Cu3 La4 Pd1 (Pmm2) was studied in r²SCAN, where its volume per atom equals 25.3 Å^3/atom.

Within r²SCAN, Al1 Cu1 Se1 Te1 (Cc) is found to have a bulk elastic modulus of 63 GPa.

Fe3 In2 Tm12 (I4/mmm) was studied in r²SCAN, where its shear modulus μ equals 39 GPa and its Young's modulus E equals 96 GPa.

Within harmonic phonons in HSE06 (as a correction to r2SCAN's), corundum-type Ga2O3 is found to have a ⟨ωph⟩ (HSE06) of 389.1 1/cm, a HSE06 zero-point energy of 72.4 meV/atom, a lowest phonon frequency at cell-doubling wavevectors (HSE06, negative if imaginary) of 118 1/cm and a HSE06 phonon cutoff frequency ω_max of 712 1/cm.